With ωB97X-D3(BJ), we obtain for the gas-phase conversion of MoO$_2$Cl$_2$ to MoO$_2$(CH$_3$O)Cl via protonolysis by CH$_3$OH with release of HCl an activation entropy ΔS‡ at 298 K and 1 bar for the singlet pathway from isolated reactants of -159.4 J/(mol K) and a zero-point energy correction to the activation enthalpy from separated reactants (singlet pathway) of -9.2 kJ/mol.

With ωB97X-D3(BJ), we obtain for the gas-phase silylation reaction SnCl$_4$ + SiHCl$_3$ → Sn(SiCl$_3$)Cl$_3$ + HCl an activation entropy ΔS‡ at 298 K and 1 bar for the singlet pathway from isolated reactants of -154.2 J/(mol K) and a zero-point energy correction to the activation enthalpy from separated reactants (singlet pathway) of -9.0 kJ/mol.

With ωB97X-D3(BJ), we obtain for the gas-phase reaction MoO2Br2 + Si(NH2)(OSiH3)3 → MoO2(NHSi(OSiH3)3)Br + HBr (second reactant: a molecular model of an amino group on oxide; surface modeled: silicon oxynitride) (remark: another of the model's groups binds in the highest saddle, which may lie too low) an activation entropy ΔS‡ at 298 K and 1 bar for the singlet pathway from isolated reactants of -228.5 J/(mol K) and a zero-point energy correction to the activation enthalpy from separated reactants (singlet pathway) of -5.7 kJ/mol.

With ωB97X-D3(BJ), we obtain for the abstraction reaction NbI$_5$ + CH$_3$ → NbI$_4$ + CH$_3$I in the gas phase an entropy change from separated reactants to the transition state on the doublet potential energy surface at 298 K and 1 bar of -112.0 J/(mol K) and a ΔZPE‡ (doublet, relative to separated reactants) of 5.7 kJ/mol.

Calculations on the gas-phase reaction MoCp2 + SiH3OH → MoH(OSiH3)Cp2 (second reactant: a molecular model of a lone silanol, in its smallest model; surface modeled: silica) with ωB97X-D3(BJ) yield an activation entropy ΔS‡ at 298 K and 1 bar for the singlet pathway from isolated reactants of -193.2 J/(mol K) and a zero-point energy correction to the activation enthalpy from separated reactants (singlet pathway) of 1.2 kJ/mol.

With ωB97X-D3(BJ), we obtain for the gas-phase protolysis Ru(C2H5)Cp(CO)2 + HI → Ru(C2H5)I(CO)2 + CpH an activation entropy ΔS‡ at 298 K and 1 bar for the singlet pathway from isolated reactants of -147.9 J/(mol K) and a zero-point energy correction to the activation enthalpy from separated reactants (singlet pathway) of 1.2 kJ/mol.

With ωB97X-D3(BJ), we obtain for the gas-phase reaction MoH2Cp2 + SiH3OSiOSiH3 → MoH(SiH(OSiH3)2)Cp2 (second reactant: a molecular model of a twofold Si, which is a silylene; surface modeled: silica) an activation entropy ΔS‡ at 298 K and 1 bar for the singlet pathway from isolated reactants of -186.6 J/(mol K) and a zero-point energy correction to the activation enthalpy from separated reactants (singlet pathway) of 1.3 kJ/mol.

With ωB97X-D3(BJ), we obtain for the gas-phase reaction MoO2Br2 + SiH(OSiH3)3 → MoH(O)2Br + SiBr(OSiH3)3 (second reactant: a molecular model of a hydride; surface modeled: silica) an activation entropy ΔS‡ at 298 K and 1 bar for the singlet pathway from isolated reactants of -197.0 J/(mol K) and a zero-point energy correction to the activation enthalpy from separated reactants (singlet pathway) of 2.5 kJ/mol.

With ωB97X-D3(BJ), we obtain for the metathesis reaction RhCl3 + Si2H6 → RhHCl2 + SiH3SiH2Cl in the gas phase (remark: a ground state's spin is unsure) an activation entropy ΔS‡ at 298 K and 1 bar (triplet pathway, relative to isolated reactants) of -146.4 J/(mol K) and a ΔE$_{ZPE}$ (triplet TS minus separated reactants) of 3.9 kJ/mol.

With ωB97X-D3(BJ), we obtain for the gas-phase reaction Hf(CH3)2Cp2 + SiH(OSiH3)3 → HfH(CH3)Cp2 + Si(CH3)(OSiH3)3 (second reactant: a molecular model of a hydride; surface modeled: silica) an activation entropy ΔS‡ at 298 K and 1 bar for the singlet pathway from isolated reactants of -233.0 J/(mol K) and a zero-point energy correction to the activation enthalpy from separated reactants (singlet pathway) of 13.9 kJ/mol.

Calculations on the oxidative addition RhCl(CO)(g) + HCl(g) → RhHCl$_2$(CO)(g) with ωB97X-D3(BJ) yield an activation entropy ΔS‡ at 298 K and 1 bar (triplet pathway, relative to isolated reactants) of -108.2 J/(mol K) and a ΔE$_{ZPE}$ (triplet TS minus separated reactants) of -1.5 kJ/mol.

With ωB97X-D3(BJ), we obtain for the gas-phase reaction Hf(CH3)2Cp2 + Si(OH)2(OSiH3)2 → Hf(OSi(OH)(OSiH3)2)(CH3)2Cp + CpH (second reactant: a molecular model of a geminal silanol; surface modeled: silica) an activation entropy ΔS‡ at 298 K and 1 bar for the singlet pathway from isolated reactants of -216.0 J/(mol K) and a zero-point energy correction to the activation enthalpy from separated reactants (singlet pathway) of -10.4 kJ/mol.